* CaCl2-type GeO2 (space group Pnnm), F substituting for O, under -1% of biaxial strain in the (100) plane, 1 in 16: SevenNet-l3i5 (machine-learned potential) substitution energy 0.2 eV
* rhombohedral SnZnTe<sub>2</sub> (space group R3m, no. 160), nanosheet, layer count 2: HSE06@PBE theoretical direct gap E<sub>g</sub>,dir 1.243 eV